r2SCAN+D3(BJ) gives monoclinic ordered In₀.₅Ga₀.₅Se (Pm) (remark: doubtful: it includes the strain energy of another functional's geometry) an enthalpy of mixing ΔH_mix from the R3m end members InSe and GaSe of 12.39 meV per atom.